Relaxed structures from a DFT study of H2 adsorbed on Al-terminated Al3Ta(110) precovered with 2.9 I per nm²

They can include metastable forms and reference structures, such as a clean host or a free molecule. Learned potentials proposed many of the starting structures, and made any amorphous part.

A slab (Al66H2I4Ta18), relaxed in rev-vdW-DF2 with the first 48 atoms held:
90
Lattice="10.8783 0 0 -2.7196 12.8247 0 0 0 25" pbc="T T F"
Al 1.36 2.138 6
Al 4.079 2.138 6
Al 6.799 2.138 6
Al 9.518 2.138 6
Al -1.36 6.412 6
Al 1.36 6.412 6
Al 4.079 6.412 6
Al 6.799 6.412 6
Al -1.36 10.687 6
Al 1.36 10.687 6
Al 4.079 10.687 6
Al 6.799 10.687 6
Al 0 0 7.36
Ta 2.72 0 7.36
Al 5.439 0 7.36
Ta 8.159 0 7.36
Ta 0 4.275 7.36
Al 2.72 4.275 7.36
Ta 5.439 4.275 7.36
Al 8.159 4.275 7.36
Al 0 8.55 7.36
Ta 2.72 8.55 7.36
Al 5.439 8.55 7.36
Ta 8.159 8.55 7.36
Al 1.36 2.138 8.72
Al 4.079 2.138 8.72
Al 6.799 2.138 8.72
Al 9.518 2.138 8.72
Al -1.36 6.412 8.72
Al 1.36 6.412 8.72
Al 4.079 6.412 8.72
Al 6.799 6.412 8.72
Al -1.36 10.687 8.72
Al 1.36 10.687 8.72
Al 4.079 10.687 8.72
Al 6.799 10.687 8.72
Ta 0 0 10.079
Al 2.72 0 10.079
Ta 5.439 0 10.079
Al 8.159 0 10.079
Al 0 4.275 10.079
Ta 2.72 4.275 10.079
Al 5.439 4.275 10.079
Ta 8.159 4.275 10.079
Ta 0 8.55 10.079
Al 2.72 8.55 10.079
Ta 5.439 8.55 10.079
Al 8.159 8.55 10.079
Al 1.357 2.142 11.423
Al 4.083 2.142 11.423
Al 6.796 2.142 11.423
Al 9.523 2.142 11.423
Al -1.36 6.412 11.415
Al 1.36 6.412 11.412
Al 4.079 6.412 11.415
Al 6.799 6.412 11.415
Al -1.364 10.683 11.423
Al 1.363 10.683 11.423
Al 4.075 10.683 11.423
Al 6.802 10.683 11.423
Ta 2.72 0 12.726
Ta 8.159 0 12.725
Ta 0 4.277 12.77
Ta 5.439 4.276 12.771
Ta 2.72 8.548 12.77
Ta 8.159 8.549 12.771
Al 2.719 4.252 12.975
Al 8.158 4.252 12.973
Al 0 8.573 12.974
Al 5.44 8.573 12.973
Al 0 0 13.075
Al 5.439 0 13.075
Al 1.36 6.413 14.047
Al 1.351 2.14 14.139
Al 4.086 2.139 14.138
Al 6.79 2.14 14.138
Al 9.527 2.14 14.137
Al -1.359 6.412 14.053
Al 4.079 6.414 14.052
Al 6.799 6.412 14.052
Al -1.366 10.686 14.138
Al 1.369 10.684 14.138
Al 4.071 10.684 14.137
Al 6.808 10.685 14.138
I 2.713 2.391 16.56
I 8.158 2.385 16.556
I 0.008 10.43 16.559
I 5.44 10.439 16.556
H 1.513 5.949 17.472
H 1.354 6.684 17.504

A slab (Al66H2I4Ta18), relaxed in rev-vdW-DF2 with the first 48 atoms held:
90
Lattice="10.8783 0 0 -2.7196 12.8247 0 0 0 25" pbc="T T F"
Al 1.36 2.138 6
Al 4.079 2.138 6
Al 6.799 2.138 6
Al 9.518 2.138 6
Al -1.36 6.412 6
Al 1.36 6.412 6
Al 4.079 6.412 6
Al 6.799 6.412 6
Al -1.36 10.687 6
Al 1.36 10.687 6
Al 4.079 10.687 6
Al 6.799 10.687 6
Al 0 0 7.36
Ta 2.72 0 7.36
Al 5.439 0 7.36
Ta 8.159 0 7.36
Ta 0 4.275 7.36
Al 2.72 4.275 7.36
Ta 5.439 4.275 7.36
Al 8.159 4.275 7.36
Al 0 8.55 7.36
Ta 2.72 8.55 7.36
Al 5.439 8.55 7.36
Ta 8.159 8.55 7.36
Al 1.36 2.138 8.72
Al 4.079 2.138 8.72
Al 6.799 2.138 8.72
Al 9.518 2.138 8.72
Al -1.36 6.412 8.72
Al 1.36 6.412 8.72
Al 4.079 6.412 8.72
Al 6.799 6.412 8.72
Al -1.36 10.687 8.72
Al 1.36 10.687 8.72
Al 4.079 10.687 8.72
Al 6.799 10.687 8.72
Ta 0 0 10.079
Al 2.72 0 10.079
Ta 5.439 0 10.079
Al 8.159 0 10.079
Al 0 4.275 10.079
Ta 2.72 4.275 10.079
Al 5.439 4.275 10.079
Ta 8.159 4.275 10.079
Ta 0 8.55 10.079
Al 2.72 8.55 10.079
Ta 5.439 8.55 10.079
Al 8.159 8.55 10.079
Al 1.36 2.137 11.411
Al 4.079 2.138 11.413
Al 6.799 2.137 11.413
Al 9.519 2.137 11.411
Al -1.36 6.42 11.42
Al 1.359 6.42 11.421
Al 4.079 6.42 11.42
Al 6.798 6.42 11.421
Al -1.359 10.68 11.422
Al 1.36 10.68 11.419
Al 4.08 10.68 11.421
Al 6.8 10.68 11.421
Ta -0.001 4.282 12.755
Ta 5.439 4.282 12.756
Ta 2.72 8.55 12.754
Ta 8.159 8.55 12.756
Ta 0.001 12.817 12.757
Ta 5.441 12.817 12.757
Al 5.439 8.549 12.95
Al 2.72 4.294 13.026
Al 8.158 4.293 13.026
Al 0 8.549 12.95
Al 2.72 12.806 13.028
Al 8.16 12.807 13.03
Al 1.361 2.138 14.041
Al 4.08 2.138 14.043
Al 6.799 2.137 14.045
Al 9.519 2.139 14.04
Al 1.376 6.433 14.134
Al 4.062 6.433 14.134
Al 6.815 6.432 14.134
Al 9.501 6.432 14.135
Al -1.374 10.666 14.138
Al 1.379 10.666 14.133
Al 4.063 10.665 14.134
Al 6.816 10.666 14.137
I -0.001 6.459 16.551
I 5.439 6.461 16.551
I 0.02 10.61 16.552
I 5.422 10.612 16.553
H 0.361 0.543 17.22
H 10.492 0.461 17.197

A slab (Al66H2I4Ta18), relaxed in rev-vdW-DF2 with the first 48 atoms held:
90
Lattice="10.8783 0 0 -2.7196 12.8247 0 0 0 25" pbc="T T F"
Al 1.36 2.138 6
Al 4.079 2.138 6
Al 6.799 2.138 6
Al 9.518 2.138 6
Al -1.36 6.412 6
Al 1.36 6.412 6
Al 4.079 6.412 6
Al 6.799 6.412 6
Al -1.36 10.687 6
Al 1.36 10.687 6
Al 4.079 10.687 6
Al 6.799 10.687 6
Al 0 0 7.36
Ta 2.72 0 7.36
Al 5.439 0 7.36
Ta 8.159 0 7.36
Ta 0 4.275 7.36
Al 2.72 4.275 7.36
Ta 5.439 4.275 7.36
Al 8.159 4.275 7.36
Al 0 8.55 7.36
Ta 2.72 8.55 7.36
Al 5.439 8.55 7.36
Ta 8.159 8.55 7.36
Al 1.36 2.138 8.72
Al 4.079 2.138 8.72
Al 6.799 2.138 8.72
Al 9.518 2.138 8.72
Al -1.36 6.412 8.72
Al 1.36 6.412 8.72
Al 4.079 6.412 8.72
Al 6.799 6.412 8.72
Al -1.36 10.687 8.72
Al 1.36 10.687 8.72
Al 4.079 10.687 8.72
Al 6.799 10.687 8.72
Ta 0 0 10.079
Al 2.72 0 10.079
Ta 5.439 0 10.079
Al 8.159 0 10.079
Al 0 4.275 10.079
Ta 2.72 4.275 10.079
Al 5.439 4.275 10.079
Ta 8.159 4.275 10.079
Ta 0 8.55 10.079
Al 2.72 8.55 10.079
Ta 5.439 8.55 10.079
Al 8.159 8.55 10.079
Al 1.361 2.138 11.415
Al 4.079 2.138 11.418
Al 6.8 2.138 11.417
Al 9.518 2.138 11.417
Al -1.359 6.418 11.425
Al 1.359 6.419 11.426
Al 4.08 6.418 11.426
Al 6.798 6.419 11.426
Al -1.36 10.694 11.422
Al 1.361 10.693 11.422
Al 4.079 10.694 11.422
Al 6.8 10.693 11.422
Ta 2.72 8.552 12.722
Ta 8.159 8.552 12.723
Ta 0 4.273 12.766
Ta 5.44 4.274 12.768
Ta 0.001 12.811 12.774
Ta 5.441 12.81 12.775
Al 2.72 4.291 13.045
Al 8.16 4.29 13.044
Al 0 8.544 12.984
Al 5.439 8.544 12.983
Al 2.72 12.782 12.978
Al 8.16 12.782 12.98
Al 1.357 2.125 14.047
Al 9.524 2.126 14.05
Al 4.084 2.124 14.051
Al 6.796 2.125 14.052
Al 1.377 6.446 14.14
Al 4.062 6.447 14.141
Al 6.816 6.446 14.141
Al 9.502 6.445 14.14
Al -1.354 10.668 14.146
Al 1.354 10.669 14.146
Al 4.085 10.667 14.146
Al 6.795 10.668 14.146
I 0.001 6.723 16.556
I 5.438 6.735 16.553
I 2.718 10.849 16.57
I 8.164 10.851 16.573
H 1.146 1.554 17.521
H 1.177 2.304 17.584

A slab (Al66H2I4Ta18), relaxed in rev-vdW-DF2 with the first 48 atoms held:
90
Lattice="10.8783 0 0 -2.7196 12.8247 0 0 0 25" pbc="T T F"
Al 1.36 2.138 6
Al 4.079 2.138 6
Al 6.799 2.138 6
Al 9.518 2.138 6
Al -1.36 6.412 6
Al 1.36 6.412 6
Al 4.079 6.412 6
Al 6.799 6.412 6
Al -1.36 10.687 6
Al 1.36 10.687 6
Al 4.079 10.687 6
Al 6.799 10.687 6
Al 0 0 7.36
Ta 2.72 0 7.36
Al 5.439 0 7.36
Ta 8.159 0 7.36
Ta 0 4.275 7.36
Al 2.72 4.275 7.36
Ta 5.439 4.275 7.36
Al 8.159 4.275 7.36
Al 0 8.55 7.36
Ta 2.72 8.55 7.36
Al 5.439 8.55 7.36
Ta 8.159 8.55 7.36
Al 1.36 2.138 8.72
Al 4.079 2.138 8.72
Al 6.799 2.138 8.72
Al 9.518 2.138 8.72
Al -1.36 6.412 8.72
Al 1.36 6.412 8.72
Al 4.079 6.412 8.72
Al 6.799 6.412 8.72
Al -1.36 10.687 8.72
Al 1.36 10.687 8.72
Al 4.079 10.687 8.72
Al 6.799 10.687 8.72
Ta 0 0 10.079
Al 2.72 0 10.079
Ta 5.439 0 10.079
Al 8.159 0 10.079
Al 0 4.275 10.079
Ta 2.72 4.275 10.079
Al 5.439 4.275 10.079
Ta 8.159 4.275 10.079
Ta 0 8.55 10.079
Al 2.72 8.55 10.079
Ta 5.439 8.55 10.079
Al 8.159 8.55 10.079
Al 1.365 2.143 11.428
Al 4.077 2.138 11.424
Al 6.797 2.138 11.413
Al 9.521 2.144 11.418
Al -1.357 6.418 11.426
Al 1.354 6.417 11.427
Al 4.078 6.411 11.419
Al 6.801 6.416 11.417
Al -1.361 10.696 11.425
Al 1.363 10.692 11.426
Al 4.079 10.692 11.422
Al 6.799 10.693 11.421
Ta 8.152 8.556 12.743
Ta 0.004 12.82 12.732
Ta -0.002 4.279 12.753
Ta 5.443 4.256 12.781
Ta 2.727 8.544 12.75
Ta 5.438 12.816 12.762
Al 2.716 4.243 12.992
Al 8.166 4.278 13.02
Al -0.001 8.539 12.997
Al 5.441 8.564 13.031
Al -2.714 12.804 12.981
Al 2.716 12.795 12.975
Al 6.818 2.124 14.048
Al 6.798 6.428 14.049
Al 1.334 2.117 14.149
Al 4.091 2.105 14.145
Al 9.523 2.139 14.053
Al 1.384 6.404 14.145
Al 4.085 6.419 14.055
Al 9.491 6.421 14.143
Al -1.342 10.697 14.142
Al 1.342 10.692 14.146
Al 4.086 10.691 14.141
Al 6.795 10.695 14.14
I -0.001 6.728 16.548
I 2.727 2.355 16.56
I 2.736 10.932 16.561
I 8.144 10.93 16.56
H 7.492 4.093 17.025
H 8.216 4.28 17.114

A slab (Al66H2I4Ta18), relaxed in rev-vdW-DF2 with the first 48 atoms held:
90
Lattice="10.8783 0 0 -2.7196 12.8247 0 0 0 25" pbc="T T F"
Al 1.36 2.138 6
Al 4.079 2.138 6
Al 6.799 2.138 6
Al 9.518 2.138 6
Al -1.36 6.412 6
Al 1.36 6.412 6
Al 4.079 6.412 6
Al 6.799 6.412 6
Al -1.36 10.687 6
Al 1.36 10.687 6
Al 4.079 10.687 6
Al 6.799 10.687 6
Al 0 0 7.36
Ta 2.72 0 7.36
Al 5.439 0 7.36
Ta 8.159 0 7.36
Ta 0 4.275 7.36
Al 2.72 4.275 7.36
Ta 5.439 4.275 7.36
Al 8.159 4.275 7.36
Al 0 8.55 7.36
Ta 2.72 8.55 7.36
Al 5.439 8.55 7.36
Ta 8.159 8.55 7.36
Al 1.36 2.138 8.72
Al 4.079 2.138 8.72
Al 6.799 2.138 8.72
Al 9.518 2.138 8.72
Al -1.36 6.412 8.72
Al 1.36 6.412 8.72
Al 4.079 6.412 8.72
Al 6.799 6.412 8.72
Al -1.36 10.687 8.72
Al 1.36 10.687 8.72
Al 4.079 10.687 8.72
Al 6.799 10.687 8.72
Ta 0 0 10.079
Al 2.72 0 10.079
Ta 5.439 0 10.079
Al 8.159 0 10.079
Al 0 4.275 10.079
Ta 2.72 4.275 10.079
Al 5.439 4.275 10.079
Ta 8.159 4.275 10.079
Ta 0 8.55 10.079
Al 2.72 8.55 10.079
Ta 5.439 8.55 10.079
Al 8.159 8.55 10.079
Al 1.365 2.139 11.426
Al 4.078 2.144 11.426
Al 6.797 2.141 11.416
Al 9.519 2.138 11.418
Al -1.36 6.421 11.427
Al 1.357 6.414 11.422
Al 4.081 6.415 11.42
Al 6.8 6.423 11.425
Al -1.364 10.697 11.426
Al 1.359 10.692 11.419
Al 4.081 10.686 11.416
Al 6.802 10.689 11.422
Ta 5.444 4.281 12.745
Ta 8.159 8.56 12.726
Ta 2.726 0.004 12.754
Ta -0.004 4.268 12.752
Ta 2.72 8.525 12.77
Ta 5.435 12.806 12.782
Al 2.721 4.258 12.989
Al 8.159 4.295 13.042
Al -0.006 8.527 12.983
Al 5.445 8.525 12.972
Al -2.714 12.796 12.986
Al 2.715 12.822 13.021
Al 6.805 2.151 14.044
Al 1.336 2.128 14.149
Al 4.112 2.143 14.142
Al 9.511 2.144 14.051
Al 1.356 6.401 14.145
Al 4.077 6.405 14.143
Al 6.825 6.437 14.14
Al 9.498 6.434 14.142
Al -1.328 10.67 14.144
Al 1.36 10.684 14.056
Al 4.058 10.669 14.053
Al 6.785 10.661 14.144
I 2.729 2.441 16.549
I 0.024 6.674 16.563
I 5.414 6.679 16.558
I 8.152 10.91 16.553
H 8.526 3.909 17.113
H 7.775 3.955 17.097
